HSE (25% exact exchange, 33% in cubic BN) predicts that BAs grown in a hydrogen ambient (10^−1 bar, 800 °C, anion share 0) with Be at a doping level of 10^19.36 cm⁻³ and given a post-growth anneal at 700 °C has an EA − EV of 0.0488 eV.

DFT-r2SCAN gives ErCr4Ga4Al4 (No. 139) (remark: 4f moments left out) a max. atomic moment of 2.83 μ_B, a magnetisation μ0M of 0.00 T, a Fermi-level spin polarization magnitude of 0.0 % and an energy gain of the FM state over the most stable alternative spin configuration of -386 meV per magnetic atom.

DFT-r2SCAN predicts that Ba2Ru2HgAs2 (No. 139) has a calculated density of 7.69 g/cc, an E_hull (compound itself excluded from the hull) of 30 meV atom⁻¹, a cohesive energy per atom of 4.04 eV per atom and a DOS at the Fermi level of 0.51 per eV per atom.

r2SCAN+rVV10 gives the (111) face of CuZn2TeI3 (No. 25) a semi-local DFT ionization potential (IP) of 5.11 eV and an electron affinity (semilocal DFT) of 3.94 eV.

DFT-PBEsol gives a 6-µm-thick 3C-SiC drift layer with a doping concentration of 1 × 10¹⁶ cm⁻³ an energy relative to the constituent binaries of 0.0 meV atom⁻¹.

r2SCAN+rVV10 predicts that SrAlSi (P-6m2) has a formation energy per atom of -0.48 eV per atom.

DFT-PBE gives kagome metal CsTi3Bi5 an atomic volume of 32.5 Å³/atom.

DD-r2SCANH with spin-orbit coupling predicts that magnesium dimolybdate (No. 4) has a smallest vertical gap relative to the band gap Eg, both from DD-r2SCANH of 0.04 eV.

HSE06+D3 predicts that PbAl2Te4 (No. 121) has a formation energy per atom of -0.33 eV per atom.

DFT-r2SCAN gives the (20-21) face of Ba2PtGe3 (No. 191) an electron work function of 3.14 eV.

DFT-r2SCAN predicts that the point defect H_i in GdNiIn (No. 189) has a binding energy of a single interstitial H atom of 0.80 eV, a relaxation volume Ω_rel of an interstitial hydrogen atom of 1.8 Å^3 and a change in total magnetization of the cell upon insertion of one H atom of -0.29 μ_B.

DFT-r2SCAN gives Np3Sn5Si2 (No. 65) a formation energy per atom of -0.35 eV per atom.